Computed values

Formula & Symmetry & Case & Method & Remark & Result \\
\hline
amorphous HfO$_{2}$ with 6.7×10¹⁴ OH/cm² & - & reaction Hf(NMe2)4 → HfC8H24N4(H)* (in which the surface's O-H bond parts, with what it took from the surface in brackets; Hf(NMe2)4 = tetrakis(dimethylamido)hafnium) at a full inhibitor layer of 2,2,6,6-tetramethyl-3,5-heptanedione (enol) (bound by Hthd + OH* → C11H19O2* + H2O; 1.7 per nm²), supercell area of 1.19 nm² & optB88-vdW//r2SCAN+rVV10 & not checked against measurements; one patch of a glass that a learned potential made & apparent barrier (transition state vs. separated reactants) 0.73 eV; activation energy from the adsorbed state 1.65 eV; ΔE$_{TS}$, inhibited minus uninhibited surface, each at its best site 3.01 eV; E(adsorbed products) − E(separated reactants) -0.85 eV \\
amorphous InGaZnO$_{4}$ with a low mass density of 5.24 g cm⁻³ & - & O atom (bonded to 1 In, 1 Ga and 1 Zn; 3.12 Å from the defect) at an O vacancy (charge 0; the missing O was bonded to 2 In, 1 Ga and 1 Zn; nearest metals Ga at 1.6 Å, Zn at 1.7 Å, In at 2.5 Å, In at 3.2 Å and Ga at 3.8 Å) & r2SCAN & not checked against measurements; a learned potential made the glass; with the core hole its sign may differ & ΔE$_{B}$(O 1s, initial state) with respect to the pristine-film O average 0.34 eV; initial-state oxygen 1s core-electron binding energy minus that of the same atom without the defect 0.08 eV \\
slab of Pca2_1 HfO$_{2}$(111) in contact on both sides with the Si face of short-circuited CoSi$_{2}$(111) electrodes & - & 6 cation planes in the film, lattice mismatch taken up by straining the CaF2-type CoSi$_{2}$, sharp-interface monodomain model, polarization relative to the cubic fluorite parent & r2SCAN+rVV10 & not checked against measurements; the electrode is strained by up to 5.3% & polarisation along the film normal at mid-thickness as a proportion of its bulk value 110 % \\
cation-codoped polar orthorhombic ZrO$_{2}$ containing Gd (12.5% of cation sites) and Ta (12.5% of cation sites) & - & zero stress, single Zr$_{24}$Gd$_{4}$Ta$_{4}$O$_{64}$ SQS, single domain, axis 1 ∥ long axis, axis 3 ∥ P (fluorite reference) & r2SCAN & not checked against measurements & e$_{33}$ -2.22 C/m²; e$_{31}$ -3.00 C/m²; e$_{32}$ -2.32 C/m²; e$_{15}$ -0.44 C/m²; e$_{24}$ 0.75 C/m² \\
oxygen vacancy in 3:2:1 amorphous In-Ga-Zn oxide (In:Ga:Zn cation ratio) & - & 174-atom model no. 1, E$_{F}$ = E$_{CBM}$, chemical potential from ½O$_{2}$ & HSE06 (relaxed in HSE06) & a learned potential made the glass; not checked against measurements & lowest defect formation energy over all sites, charge state +2 2.14 eV; lowest defect formation energy over all sites, charge state 0 2.34 eV \\
initially bare (100)-oriented MgO after a surface uptake of 11.4 × 10¹⁴ HF/cm² & - & removal of one surface atom as H2O(g), cell area 1.41 nm² & r2SCAN+rVV10 & not checked against measurements; a rebuilt layer, which a real surface needn't reach; an upper bound & energy of removal at the most favourable site found, using surface ligands where any are needed 4.00 eV \\
zinc oxide & - & $\mathrm{Cu_{Zn}}$-$\mathrm{F_{O}}$, charge +1, spin 1/2, about Cs symmetry, nucleus: Cu with 3 O at 1.87 to 1.90 Å, part of the defect and with the most spin & r2SCAN on HSE06 geometries & transition-metal guests' couplings missed their lab check; the orbital term is left out, and may be large & axial hyperfine parameter b of copper-63 (A∥ = a$_{iso}$ + 2b) -235 MHz \\
bare W(110) & - & tricarbonyl(trimethylenemethane)ruthenium adsorbed on a full inhibitor layer of butanethiol (bound by BuSH → C4H9* + S* + ½ H2; 2.7 per nm²), less one molecule per cell,, 1.48 nm² cell & transition-state theory on optB88-vdW//r2SCAN+rVV10 & not checked against measurements; the inhibitors move aside, over an unknown barrier; with estimated vibrations & Arrhenius activation energy of molecular desorption at 250 °C 3.66 eV; 150 °C rate constant for desorption as the intact molecule, as log10(k/s⁻¹) -23.4; 250 °C rate constant for desorption as the intact molecule, as log10(k/s⁻¹) -15.0; 350 °C rate constant for desorption as the intact molecule, as log10(k/s⁻¹) -9.4 \\
one In atom on free-standing pristine monolayer 1H-MoTe2 & - & - & RPBE on r2SCAN+rVV10 geometries & not checked against measurements & energy barrier for passing through the monolayer from the landing site 3.34 eV \\
BN & F-43m & interstitial Na & G₀W₀@r2SCAN + r2SCAN relaxation energies & the carriers may be the host's own; a lower state may be missing; the host's gap may be too narrow; not converged with the cell's size; not checked against measurements & trap level E$_{t}$ − E$_{v}$ (+1/0) 5.34 eV \\
amorphous MoO$_{3}$, OH coverage 4.1 nm⁻² (native MoOx model) & - & reaction O-H* + HfCp(OMe)3 → O-Hf(OMe)3* + CpH (HfCp(OMe)3 = (cyclopentadienyl)trimethoxohafnium), cell footprint 1.46 nm², gas pressure set to 10 Pa & transition-state theory on HSE06-D3(BJ)//r2SCAN+rVV10 & r2SCAN+rVV10 missed its lab check on sticking probabilities; includes a rearrangement of the surface; one patch of a glass that a learned potential made; with estimated vibrations & log10 of the net rate per site in s⁻¹ at 150 °C, ignoring competing reactions 0.7; log10 of the net rate per site in s⁻¹ at 250 °C, ignoring competing reactions -0.3; log10 of the net rate per site in s⁻¹ at 350 °C, ignoring competing reactions -1.1; log10 of the net rate per site in s⁻¹ at 450 °C, ignoring competing reactions -1.6 \\
zinc-blende GeSi & F-43m & Mn on Si's site, ordered model, neutral, 3 unpaired electrons & PBEsol (partly with r2SCAN force constants) + T-matrix and Boltzmann transport & the same calculation in r2SCAN missed its lab check; leaves out scattering by the defect's spin or reorientation; rough, as its electronic state depends on the k-points; the real, disordered material conducts heat much less well & defect concentration for a 10% reduction in lattice thermal conductivity at 300 K 5.6e+17 per cm³; defect concentration for a 50% reduction in lattice thermal conductivity at 300 K 1.4e+19 per cm³ \\
reaction Ti(C6H6)* → Ti(cyclo[CCHCHCHCHCH])* + H* on Si-terminated C49-TiSi2(021) (axes a < c < b) & - & - & RPBE//rev-vdW-DF2 & this method puts whole depositions too far uphill & reaction energy relative to isolated adsorbed species, without coadsorbate interactions 0.51 eV \\
cleavage of the Si–N bond in the silicon nitride model cluster Si(NHSiH$_{3}$)$_{2}$F-NHSiH$_{3}$ by aqueous HF$_{2}$⁻ in the presence of NH$_{4}$⁺ & - & associative route in 1 M pre-associated etchant with 3 extra explicit solvent waters & ωB97M-V/C-PCM//B3LYP-D4 & this method missed its lab check & Gibbs free energy change from the separated reactants to the product complex at 25 °C -38.3 kJ mol⁻¹ \\
Gd-doped wurtzite Al$_{0.83}$Sc$_{0.17}$N with Gd on 2.08% of cation sites & - & fully relaxed, single Al$_{39}$Sc$_{8}$GdN$_{48}$ SQS & PBEsol & - & √(C$_{33}$^D/ρ) 9.21 km/s \\
Al(CH3)Cl2 adsorbed on Mo(321) & - & - & optB88-vdW//rev-vdW-DF2 & the same calculation in rev-vdW-DF2 missed its lab check; some starts fell apart, so it may be short-lived & E$_{ads}$ (negative if bound) -3.03 eV; formation energy ΔE$_{f}$ with respect to solid aluminum and gaseous CH$_{4}$, HCl and H$_{2}$ -4.81 eV \\
a Si dangling bond (backed by one Ge, one O and one Si) near the interface of SiO2 on Si0.5Ge0.5(001) strained to Si & - & 0.7 Å into the Si0.5Ge0.5 from interface 2, total charge +1, reaction: among the atoms of Si-H + H on an anion, a step that breaks O-H and forms H-H & HSE06 & one path at one site in one model; a more direct path may be much lower; the H2 is bound to the site; this method missed its lab check & forward energy barrier 0.21 eV; activation energy for the reverse reaction, E$_{a}$,r 0.06 eV \\
the gas-phase dissociation HfF4(SMe2)⁺ (in loosely held pieces) → HfF3(SMe2) + F⁺ & - & - & ωB97M-V//ωB97X-D3(BJ) & not checked against measurements & dissociation energy (T = 0 K) 15.40 eV \\
o-zirconium(IV) nitride & - & - & optB88-vdW//rev-vdW-DF2 & not checked against measurements & harmonic-phonon reaction enthalpy for formation from solid Zr and N$_{2}$ gas (298 K, 1 bar) -1.776 eV per atom \\
gaseous RhBr4 & - & name: rhodium tetrabromide & CCSD(T)//ωB97X-D3(BJ) & not checked against measurements & ionization energy without geometry relaxation 9.39 eV; adiabatic ionization energy 9.11 eV; vertical electron affinity (VEA) 3.97 eV \\
fragmentation of the Si(CH$_{3}$)$_{3}$(OC(CH$_{3}$)(CHC(CH$_{3}$)(O))) adsorbate into surface-bound Si(CH$_{3}$)$_{2}$(OC(CH$_{3}$)(CHC(CH$_{3}$)(O))) and CH$_{3}$ species on the iridium (111) surface & - & - & harmonic transition-state theory on RPBE//rev-vdW-DF2 & the reactant is unbound in this method, so this means little & lg(k$_{fwd}$/s⁻¹) at 200 °C -6.6; lg(k$_{fwd}$/s⁻¹) at 300 °C -3.5; lg(k$_{fwd}$/s⁻¹) at 400 °C -1.3 \\
α-cristobalite SiO$_{2}$(101) with single silanols (one OH per surface Si) at 4.9 per nm² & - & reaction O-H* + SiHCl3 → O-SiHCl2* + HCl (first ligand exchange), surface supercell of 1.63 nm² & transition-state theory on ωB97M-V//r2SCAN+rVV10 & r2SCAN+rVV10 missed its lab check on barriers & log10 of the reaction rate per free site in s⁻¹ from the gas at 1 Torr and 100 °C -4.7; log10 of the reaction rate per free site in s⁻¹ from the gas at 1 Torr and 200 °C -3.6; log10 of the reaction rate per free site in s⁻¹ from the gas at 1 Torr and 300 °C -2.9; log10 of the reaction rate per free site in s⁻¹ from the gas at 1 Torr and 400 °C -2.3; log₁₀ of the first-order rate constant for reaction from the adsorbed state, in s⁻¹, at 100 °C 1.0; log₁₀ of the first-order rate constant for reaction from the adsorbed state, in s⁻¹, at 200 °C 3.2 \\
gallium arsenide & - & $\mathrm{B_{Ga}}$-$\mathrm{H_{i}}$, charge +1, atom: B with 4 As at 2.14 to 2.17 Å, part of the defect & PBEsol ΔSCF on r2SCAN geometries & such values missed their lab check, which had only other elements; one k-point can split like atoms by about 0.3 eV & B 1s BE shift referenced to the boron-on-gallium defect with charge 0 0.19 eV \\
wurtzite AlN in which Ca replaces 18.8% of the cations and 6.25% of the N sites are left vacant for charge compensation & - & fully relaxed, single Al$_{39}$Ca$_{9}$N$_{45}$ SQS & r2SCAN+rVV10 & - & low-frequency dielectric constant for E ⊥ c, clamped cell 9.36; low-frequency dielectric constant for E ∥ c, clamped cell 14.13 \\